Q: What does binary-encounter-Bethe (BEB) theory on Hartree-Fock orbitals with an ωB97M-V threshold give for gaseous SiMe3(OCH2CF3) (name: trimethyl(2,2,2-trifluoroethoxy)silane) (remark: not checked against measurements)?
A: The total electron-impact ionization cross section at 100 eV is 18.5 Å², the total electron-impact ionization cross section at 200 eV is 15.6 Å², the total electron-impact ionization cross section at 500 eV is 9.58 Å² and the total electron-impact ionization cross section at 1000 eV is 5.93 Å².

Q: What does harmonic transition-state theory on rev-vdW-DF2 give for the reaction CH3CH2CH2CH2* → CH3CH2CH2CH* + H* on W(110) (remark: this method missed its lab check on barriers)?
A: The log10 of the forward rate constant in s⁻¹ at 200 °C is 9.8, the log10 of the forward rate constant in s⁻¹ at 300 °C is 10.4, the log10 of the forward rate constant in s⁻¹ at 400 °C is 10.9 and the log10 of the backward rate constant in site⁻¹ s⁻¹ at 300 °C and unit coverages is 4.7.

Q: What does HSE06 on r2SCAN geometries give for an O atom (bonded to 2 In, 1 Ga and 1 Zn; 3.09 Å from the defect) at an O vacancy (charge 0; the missing O was bonded to 3 In; nearest metals In at 1.8 Å, In at 1.9 Å, In at 2.5 Å, In at 3.2 Å and Zn at 3.5 Å) in amorphous In-Ga-Zn oxide (In:Ga:Zn = 2:1:2) (remark: such values missed their lab check; a learned potential made the glass)?
A: The ¹⁷O quadrupole coupling C_Q (eQV_zz/h) is 2.99 MHz.

Task: estimate the RPBE//rev-vdW-DF2 result for the elementary step Ir(CF$_{3}$C(O)CC(CF$_{3}$)O)(ads) → Ir(ads) + CF$_{3}$C(O)CC(CF$_{3}$)O(ads) on the Ir(211) surface (remark: this method puts whole depositions too far uphill).
Answer: energy change of the surface reaction, each species adsorbed on its own -0.23 eV

Task: estimate the PBE0-D3(BJ)//ωB97X-D3(BJ) result for the gas-phase dissociation IrCp(CO)(NMe3) → IrCp(NMe3) + CO (remark: not checked against measurements).
Answer: BDE at 0 K 3.03 eV

Q: What does DFT (r2SCAN) give for the F_O defect in a-In-Ga-Zn-O with a cation ratio of In:Ga:Zn = 2:3:1 (at an O site originally bonded to Ga at 1.86 Å, Ga at 2.06 Å, In at 2.20 Å, In at 2.23 Å) (remark: a learned potential made the glass; not checked against measurements; one site in one model)?
A: The O vacancy filling energy relative to ½F$_{2}$ (q = 0 empty, q = +1 filled, E$_{F}$ at the CBM, negative if exothermic) is -4.46 eV and the O vacancy filling energy relative to ½F$_{2}$ (q = +2 empty, q = +1 filled, E$_{F}$ at the CBM, negative if exothermic) is -4.27 eV.

Task: estimate the hybrid DFT (HSE06) result for a substitutional Ir impurity at the Si site (Ir$_{Si}$) in low quartz (SiO$_{2}$) (charge 0, spin 3/2, about C1 symmetry, nucleus: Ir with 4 O at 1.84 to 1.86 Å, part of the defect and with the most spin).
Answer: Voronoi atomic spin population ρ 1.904 electrons, PAW-sphere s spin population of the atom 0.105 electrons, spin-up minus spin-down p occupation in the atom's PAW sphere 0.017 electrons, N$_{d}$↑ − N$_{d}$↓ in the atom's PAW sphere 1.882 electrons and f-orbital spin population in the atom's PAW sphere 0.001 electrons

Task: estimate the RPBE//rev-vdW-DF2 result for the reaction Ti(CH3)2Cp2* → Ti(CH3)2(Cp)* + (Cp)* on Si-terminated C54-TiSi2(111) (remark: this method puts whole depositions too far uphill; the surface itself rearranges).
Answer: energy change of the surface reaction, each species adsorbed on its own 0.34 eV

Q: What does r2SCAN on HSE06 geometries give for Fe on Sn's site in rutile SnO2 (P42/mnm) (charge +1, spin 3/2, about D2h symmetry, nucleus: Sn with 6 O at 2.06 to 2.09 Å, 5.86 Å from the atom with the most spin, mean of 4 alike) (remark: the ground state is unsure; the isotropic part lacks core polarization)?
A: The isotropic ¹¹⁹Sn hyperfine coupling constant A$_{iso}$ is -2.05 MHz and the ¹¹⁹Sn dipolar hyperfine coupling T (A∥ = a$_{iso}$ + 2T) is -0.43 MHz.

Q: What does rev-vdW-DF2 give for a bilayer of MoSSe (S-Mo-Se from the bottom) on WSe2 midway between AbA BcB and AbA CaC stacking (sites lettered from the bottom, anions in capitals, strained to a common lattice) (remark: not checked against measurements; sensitive to the choice of valence shells)?
A: The energy relative to AbA BcB stacking is 21.87 meV per unit cell and the interlayer distance between facing atomic planes is 3.189 angstrom.

Task: estimate the hybrid DFT (HSE06) result for W replacing Ga near the interface of an amorphous Al$_{2}$O$_{3}$ layer on amorphous InGa$_{3}$Zn$_{2}$O$_{8}$ (0.6 Å into the amorphous InGa3Zn2O8 from interface 1) (remark: one site in one model; shallow levels aren't counted; includes a wider rearrangement of the stack).
Answer: charge state stable throughout the band gap of amorphous InGa$_{3}$Zn$_{2}$O$_{8}$ 3 e

Q: What does PBEsol on r2SCAN+rVV10 geometries give for rutile-phase TiO$_{2}$ containing 1 Al in place of Ti and 1 F in place of O per 8 formula units (lowest arrangement found, (101) film clamped to the lattice of RuO2, space group P1, the ideal rutile cell's axes) (remark: not checked against measurements; for one orientation of the dopants)?
A: The average BEC of O along a is -2.92 e, the site-averaged b-axis Born effective charge of oxygen is -2.81 e, the mean cc component of the Born effective charge tensor of O is -3.36 e, the average BEC of F along a is -1.61 e, the site-averaged b-axis Born effective charge of fluorine is -1.56 e and the mean cc component of the Born effective charge tensor of F is -1.68 e.

Task: estimate the r2SCAN+rVV10 result for the etch step *NbO + *Cl → NbOCl(g) (the Nb is an adatom, and takes Cl from the terrace) on Nb(110) at a terrace loading of 0.8 Cl/nm² (1.23 nm² cell) (remark: not checked against measurements; the open-shell product is less sure).
Answer: reaction energy with the separated products as the final state 5.93 eV, energy to desorb the gaseous product 5.63 eV and desorption energy of the gaseous product from its lowest adsorbed form found 5.90 eV

Q: What does DFT (r2SCAN) give for a F–Si defect pair (F$_{i}$–Si$_{Ge}$) in α-Ge (at the measured lattice, charge +1)?
A: The mean Bader charge per atom for 4 Ge atoms lying 4.5 Å from the defect center is 0.01 e and the Bader atomic charge at a single Ge site (distance to defect centre: 4.6 Å) is 0.01 e.

Task: estimate the HSE06 on r2SCAN geometries result for an In atom (neighbours O at 2.06, 2.13, 2.20, 2.26 and 2.33 Å; nearest metal Zn at 3.05 Å; 2.18 Å from the defect) with the most spin in its sphere at an O vacancy (charge +1; the missing O was bonded to 4 In; nearest metals In at 2.2 Å, In at 2.3 Å, In at 2.4 Å, In at 2.5 Å and In at 3.2 Å) in amorphous In-Ga-Zn oxide (In:Ga:Zn = 4:2:3) (remark: not checked against measurements; a learned potential made the glass; it may ionize in a larger cell; this method's Ga and In couplings were 30 to 70% too small in two measured radicals; the isotropic part lacks core polarization; this form is never the stable one in HSE06).
Answer: ¹¹⁵In isotropic hyperfine coupling constant 1404 MHz, ¹¹⁵In HFCC (smallest-magnitude principal component) 1376 MHz, intermediate-magnitude principal value of the ¹¹⁵In hyperfine tensor 1377 MHz and principal hyperfine parameter A$_{ii}$ of ¹¹⁵In (largest in magnitude) 1458 MHz

Q: What does ωB97M-V//r2SCAN+rVV10 with a CCSD(T) cluster correction give for the reaction C2H4(g) → C2H4* (addition to dangling bonds; one C atom bonds to the bare site) at a bare C atom on otherwise H-terminated diamond (111) surface (a neighbouring C bears H, 0.88 nm² cell) (remark: r2SCAN+rVV10 missed its lab check on barriers; a barrierless path may exist)?
A: The forward reaction barrier from the adsorbed state is 0.37 eV, the E$_{TS}$ − E(separated reactants) is 0.15 eV, the reverse barrier height E$_{b}$,rev is 0.82 eV and the maximum uphill energy along the reaction pathway, from any state to any later one is 0.37 eV.